Calculated properties

formula	space group	system	functional	remark	result
Pca2₁ Hf0.5Zr0.5O2 with Sc on 12.5% and Ta on 12.5% of the cation sites	-	stress-free, one quasi-random Hf12Zr12Sc4Ta4O64 cell, uniform polarization reversal with the polar and spacer layers swapping roles	LDA	the same calculation in r2SCAN+rVV10 missed its lab check; another path to the same state is lower; real films switch at far lower fields	intrinsic E_c from the steepest slope of the path (forward) 19.0 MV/cm; ideal coercive field from the steepest point of the switching energy profile, backward 18.0 MV/cm
an extra Pd atom in amorphous WN	-	relaxed from the largest voids, mean over sites	RPBE on r²SCAN geometries	the same calculation in r2SCAN missed its lab check; a learned potential made the glass; the glass settled further at some sites; other atoms move most in some hops; single hops understate the barrier to diffusion	lowest barrier for a single hop 1.35 eV; formation energy of the saddle-point configuration of the lowest-barrier hop, with μ_Pd = E(bulk Pd) 2.37 eV
gas-phase reaction [Y(vinyl)3]2 → 2 Y(vinyl)3	-	-	a collision-limit estimate on ωB97M-V//PBE0-D3(BJ)	not checked against measurements	log10(k∞,max/s⁻¹) at 200 °C -2.1; log10(k∞,max/s⁻¹) at 300 °C 1.7; log10(k∞,max/s⁻¹) at 400 °C 4.3
amorphous Si3N4 with 4.3×10¹⁴ cm⁻² NH2 and 4.3×10¹⁴ cm⁻² NH	-	tricarbonyl(cycloheptatriene)molybdenum adsorbed, 1.16 nm² cell	r²SCAN+rVV10	not checked against measurements; one patch of a glass that a learned potential made; the slab has a lower form	molecular adsorption energy (negative if bound) -0.92 eV
Si-I	-	substitutional silver atom, charge -2, spin 1/2, about C1 symmetry, nucleus: Si with 3 Si at 2.32 to 2.36 Å and 1 Ag at 2.44 Å, with the most spin	PBEsol on HSE06 geometries	the isotropic part lacks core polarization	isotropic hyperfine constant a(²⁹Si) -121 MHz; anisotropic ²⁹Si hyperfine constant b (A∥ = a + 2b) -20.3 MHz
gas-phase reaction MoHI2 → MoI + HI	-	-	r²SCAN-D4//PBE0-D3(BJ)	not checked against measurements	ΔH_rxn at 298 K 200.4 kJ/mol
gaseous AlCl(SMe)⁻	-	anion of: chloro(methanethiolato)aluminium	ωB97M-V//ωB97X-D3(BJ)	-	multiplicity of the most stable spin state 1
amorphous indium zinc oxide with an atomic In:Zn ratio of 2:1	-	Zn atom (with a share of the trapped electrons; neighbours O at 1.98, 2.00 and 2.09 Å; nearest metal In at 2.58 Å; 1.82 Å from the defect) at an O vacancy (charge 0; the missing O was bonded to 3 In and 1 Zn; nearest metals In at 1.7 Å, Zn at 1.8 Å, In at 2.2 Å, In at 3.0 Å and In at 3.3 Å)	r²SCAN	not checked against measurements; a learned potential made the glass; it may ionize in a larger cell; with the core hole its sign may differ	ΔE_B(Zn 1s, initial state) with respect to the pristine-film Zn average 0.92 eV; initial-state contribution to the Zn 1s binding energy shift, referenced to the same atom with no defect present 0.75 eV
reduced-density amorphous InGaZnO4 (ρ = 5.53 g cm⁻³)	-	Ga atom (bonded to 4 O at 1.80 to 1.90 Å) (the higher in coupling of 2 such), defect-free, quenched sample 1	r²SCAN	such values missed their lab check; a learned potential made the glass	⁷¹Ga quadrupole coupling constant (C_Q) 20.8 MHz; EFG asymmetry parameter η 0.73
Pca2₁ HfO2 with In on 12.5% and Nb on 12.5% of the cation sites	-	stress-free, one quasi-random Hf24In4Nb4O64 cell, uniform polarization reversal with the polar and spacer layers swapping roles	GGA-PBEsol	not checked against measurements	polarization switching barrier 55.3 meV per formula unit; ΔE(reversed − initial), same dopant site occupancy 0.7 meV per formula unit; spontaneous polarization P_s (half the switched charge along c) 53.8 μC cm⁻²
tetragonal BaTiO3	-	chromium dopant on a barium site, with the pure elements as reservoirs	r²SCAN with HSE06 band edges	the perfect host is probably unstable at 0 K; not checked against measurements	formation energy with the Fermi level at midgap 3.31 eV; q minimizing the formation energy E_f(q) at E_F = E_g/2 above the VBM 3 e
an adlayer of C6H6 on Si-terminated hexagonal MoSi2(10-11)	-	1.07 nm² cell	rev-vdW-DF2	not checked against measurements; a wider cell binds a lone adsorbate more strongly	average chemisorption or physisorption energy per adsorbate at 0.9 per nm², negative if bound -0.09 eV
reaction CoCl2* + SiI3* → CoCl* + SiClI3* on the Co/Si-terminated CoSi(100) surface	-	-	optB88-vdW//rev-vdW-DF2	the same calculation in rev-vdW-DF2 missed its lab check; only an estimate, as no saddle converged; further bonds break past the saddle	E_TS − E_IS, with the reactants adsorbed separately as the initial state 0.61 eV
Si dangling bond (three Si back-bonds) near the interface of SiO2 on Si0.75Ge0.25(001) coherently strained to Si	-	0.8 Å into the Si0.75Ge0.25 from interface 2, total charge +1, reaction: Si-H + H in a bond of the channel → bare Si + H2	HSE	one path at one site in one model; the H2 is bound to the site; the reactants have a lower arrangement; this method missed its lab check	E_TS − E_IS 0.85 eV; ΔE_rxn 0.47 eV
loss of SiI from cyclo[CH(SiI)CHCHCHCH](a) to give Cp(a) + SiI(a) on δ-phase Ni2Si (Ni-terminated (100) surface, cell edges b < a < c)	-	-	harmonic transition-state theory on r²SCAN+rVV10//rev-vdW-DF2	the same calculation in rev-vdW-DF2 missed its lab check on barriers; a bond is so stretched that an adsorbate may be little more than its pieces	common logarithm of the rate constant of the back reaction in s⁻¹ per site, at 300 °C and unit coverages 6.8
amorphous gallium zinc oxide with an atomic Ga:Zn ratio of 5:1	-	O atom (bonded to 2 Ga and 2 Zn; to 1 Ga and 2 Zn without the defect; 2.40 Å from the defect) at an O vacancy (charge 0; the missing O was bonded to 3 Ga; nearest metals Ga at 1.4 Å, Ga at 1.5 Å, Ga at 2.1 Å, Ga at 3.2 Å and Ga at 3.3 Å)	r²SCAN	such values missed their lab check; a learned potential made the glass; the sign means little, as η is near 1	electric quadrupole coupling constant C_Q of the O-17 nucleus -2.41 MHz; EFG asymmetry parameter η 0.90
amorphous SiO2 with 4.1 OH per nm²	-	tricarbonyl(2,3-dimethylbutadiene)ruthenium adsorbed on a full inhibitor layer of trimethoxy(propyl)silane (bound by Si(nPr)(OMe)3 + H* → SiC5H13O2* + CH4O; 2.8 per nm²), 1.45 nm² cell	r²SCAN+rVV10	one patch of a glass that a learned potential made; the slab has a lower form	smallest separation between an H atom of the molecule and an O atom of an inhibitor 2.40 Å; height of the precursor Ru atom above the topmost heavy atom of the undisturbed layer 2.5 Å; net Bader charge of the adsorbed molecule 0.00 e
Ir(acac)(CO) + CH3CH2I → Ir(C2H5)(acac)I(CO) (gas-phase oxidative addition)	-	acac: acetylacetonate	r²SCAN-D4//ωB97X-D3(BJ)	the same calculation in ωB97M-V missed its lab check on transition metals' reaction enthalpies	Δ_rH(298 K) -246.9 kJ/mol
reaction tmeda* → CH3N(CH3)CH2CHN(CH3)CH3* + H* on Si-terminated CoSi2(111)	-	tmeda: tetramethylethylenediamine	harmonic transition-state theory on RPBE//rev-vdW-DF2	-	log10 k_fwd (s⁻¹) at 200 °C 1.6; log10 k_fwd (s⁻¹) at 300 °C 3.6; log10 k_fwd (s⁻¹) at 400 °C 5.1; common logarithm of the rate constant of the back reaction in s⁻¹ per site, at 300 °C and unit coverages 5.5; base-10 logarithm of the reactive sticking coefficient at 300 °C -17.0
anatase TiO2	I41/amd, #141	gallium dopant on a titanium site	r²SCAN	this charge state isn't settled	QTAIM charge of the Ga atom with the defect in the +3 charge state 2.03 e; QTAIM charge of the Ga atom with the defect in the +2 charge state 2.04 e; QTAIM charge of the Ga atom with the defect in the -1 charge state 2.07 e
gas-phase ion-pair formation e⁻ + MgMe2 → MgMe⁺ + CH3⁻ + e⁻	-	-	r²SCAN-D4//ωB97X-D3(BJ)	not checked against measurements	thermodynamic threshold (T = 0 K) 9.30 eV
SiF3N(CH3)2(ads) → SiF2N(CH3)2(ads) + F(ads) on Si-terminated NiSi2(111)	-	-	rev-vdW-DF2	not checked against measurements	reaction energy with each species adsorbed separately -0.47 eV
polar orthorhombic (Pca21) ZrO2 with Ti on 6.25% of the cation sites	-	(001) film at +3% biaxial strain, one quasi-random Zr30Ti2O64 cell, uniform polarization reversal with the polar and spacer layers swapping roles	r²SCAN+rVV10	-	cell volume per cation at the saddle point 35.23 Å3; computed band gap E_g (at the transition state) 3.5 eV
Sn on W's site in amorphous W4N	-	mean over sites	PBEsol on r²SCAN geometries	not checked against measurements; a learned potential made the glass; only 1 site gave a value; sites were chosen for an easy hop of the host's atom	vacancy-mediated migration barrier into an adjacent W vacancy 0.43 eV; activation energy of the vacancy hop relative to that of W itself (difference in barriers minus vacancy binding) -1.60 eV